r²SCAN run on Fe6SnSi (P4/mmm), no spin (remark: doubtful: it relaxed to a cell whose proportions differ from the given one's by over 8%) finished: N(E) within ~0.2 eV of E_F = 1.825 states/eV per atom
LDA (VWN) run on zirconium monosilicide (ZrSi) (#65), on the lattice of TiSi finished: N(E) within ~0.2 eV of E_F = 0.335 states/eV per atom, Fermi velocity averaged over the Fermi surface = 7.583 10⁵ m/s
rMGGAC run on Si1 W1 (#198), +1.5% uniaxial strain along [111] finished: N(E) within ~0.2 eV of E_F = 0.535 states/eV per atom
r2SCAN+rVV10 run on Pb3 Si1 (#51) finished: N(E) within ~0.2 eV of E_F = 0.233 states/eV per atom
GAM run on Ge2 Ni1 Pt2 (#127), at 5 GPa (remark: doubtful: it relaxed to a cell whose proportions differ from the given one's by over 8%) finished: N(E) within ~0.2 eV of E_F = 0.216 states/eV per atom
PBEsol run on Co2 Pd1 Si2 (#127), -1.2% biaxial strain in the (100) plane finished: N(E) within ~0.2 eV of E_F = 0.529 states/eV per atom, energy relative to the unstrained structure = 4.149 meV/atom, average of the two in-plane principal stresses (tension taken as positive) = -4.953 GPa
mBEEF run on ZrNbSi2Bi2 (P4mm), +1.2% uniaxial strain along [001] (remark: doubtful) finished: N(E) within ~0.2 eV of E_F = 0.285 states/eV per atom
HSE06 run on Au1 Cu1 (#221), +2.4% biaxial strain in the (001) plane finished: N(E) within ~0.2 eV of E_F = 0.234 states/eV per atom, Fermi velocity averaged over the Fermi surface = 15.21 10⁵ m/s
r²SCAN run on osmium(VI) fluoride (OsF6) (#148) finished: N(E) within ~0.2 eV of E_F = 0.880 states/eV per atom, spin polarization near E_F = 100 %, largest local magnetic moment (spin contribution) = 1.088 Bohr magnetons
SOGGA run on Nb1 Te1 Ti1 (#129) finished: N(E) within ~0.2 eV of E_F = 0.822 states/eV per atom
MGGAC run on In2 Ni6 Sb1 Sn1 (#25) finished: N(E) within ~0.2 eV of E_F = 0.577 states/eV per atom
r²SCAN run on AuCuPS4 (I-4) finished: N(E) within ~0.2 eV of E_F = 0.551 states/eV per atom
r²SCAN run on Al1 Cu1 Ir2 (#123) finished: N(E) within ~0.2 eV of E_F = 0.897 states/eV per atom, Fermi velocity averaged over the Fermi surface = 3.195 10⁵ m/s, Hill shear modulus = 110.9 GPa, Hill-averaged Young's modulus = 290.6 GPa, elastic stiffness coefficient c11 = 435.2 GPa, elastic stiffness coefficient c12 = 126.9 GPa
PBEsol run on Mo1 Rh5 Ru1 Ta1 (#25), on the lattice of TaMoRuCo5 finished: N(E) within ~0.2 eV of E_F = 0.463 states/eV per atom
PBEsol+D3(BJ) run on As1 Au1 Ca1 (#187), +2.4% uniaxial strain along [1-100] finished: N(E) within ~0.2 eV of E_F = 0.313 states/eV per atom, Fermi velocity averaged over the Fermi surface = 4.667 10⁵ m/s, energy relative to the unstrained structure = 4.166 meV/atom, stress along the uniaxial loading direction (positive for tension) = 2.544 GPa
HISS run on In3P2Sb (I4/mmm), at 1 GPa finished: N(E) within ~0.2 eV of E_F = 0.361 states/eV per atom
HSE06 run on NaCu2AsSe4 (P-42m), on the lattice of AgCu2AsSe4 finished: N(E) within ~0.2 eV of E_F = 0.227 states/eV per atom
r²SCAN run on Co2 Ge1 Ni1 (#123) finished: N(E) within ~0.2 eV of E_F = 0.950 states/eV per atom, Fermi velocity averaged over the Fermi surface = 2.511 10⁵ m/s, spin polarization near E_F = -44.43 %, largest local magnetic moment (spin contribution) = 1.543 Bohr magnetons
HSE06+D3(BJ) run on RuI3 (P63/mcm) (remark: doubtful: the cells may be in different spin or electronic states, so their differences needn't come from the stated change) finished: N(E) within ~0.2 eV of E_F = 0.294 states/eV per atom
r2SCAN+SOC run on Ag5 Cu3 (#107), -2% uniaxial strain along [100] finished: N(E) within ~0.2 eV of E_F = 0.249 states/eV per atom
TASK run on ReCl6 (P-31m) finished: N(E) within ~0.2 eV of E_F = 0.500 states/eV per atom, spin polarization near E_F = 100 %, largest local magnetic moment (spin contribution) = 1.130 Bohr magnetons
r²SCAN run on Ge1 Pt2 (#194) finished: N(E) within ~0.2 eV of E_F = 0.440 states/eV per atom
rev-vdW-DF2+SOC run on Fe1 Ge1 Mn1 (#59), at 4 GPa finished: N(E) within ~0.2 eV of E_F = 0.616 states/eV per atom, largest local magnetic moment (spin contribution) = 2.760 Bohr magnetons, magnitude of the largest atomic orbital magnetic moment = 0.062 Bohr magnetons
PBEsol run on Ag3 Sn1 (#194) finished: N(E) within ~0.2 eV of E_F = 0.260 states/eV per atom, energy relative to the Pmmn phase = 8.39 meV/atom
TPSS run on Ag1 Au1 In2 (#156) finished: N(E) within ~0.2 eV of E_F = 0.410 states/eV per atom
vdW-DF-cx run on tetragonal dimolybdenum boride finished: N(E) within ~0.2 eV of E_F = 0.713 states/eV per atom
WC run on Ir6 Mn1 Ti1 (#187) finished: N(E) within ~0.2 eV of E_F = 0.758 states/eV per atom, spin polarization near E_F = 38.68 %, largest local magnetic moment (spin contribution) = 1.893 Bohr magnetons
revTPSS run on Fe2AgSe2 (I4/mmm) finished: N(E) within ~0.2 eV of E_F = 0.727 states/eV per atom, spin polarization near E_F = 9.22 %, largest local magnetic moment (spin contribution) = 2.154 Bohr magnetons
r²SCAN run on C5 Mo2 Ta2 Zr1 (#12), +1% biaxial strain in the (100) plane finished: N(E) within ~0.2 eV of E_F = 0.218 states/eV per atom, energy relative to the unstrained structure = 4.141 meV/atom, average of the two in-plane principal stresses (tension taken as positive) = 5.774 GPa
PBEsol run on Sr2MgGeN (P21/m) (remark: doubtful) finished: N(E) within ~0.2 eV of E_F = 0.525 states/eV per atom
WC run on Nb1 O6 Pb2 Ta1 (#123) finished: N(E) within ~0.2 eV of E_F = 0.408 states/eV per atom
HISS run on O6 Sr2 Ti1 W1 (#12), -2.4% uniaxial strain along [100], other dimensions held finished: N(E) within ~0.2 eV of E_F = 0.237 states/eV per atom, energy relative to the unstrained structure = 7.353 meV/atom, stress along the uniaxial loading direction (positive for tension) = -8.580 GPa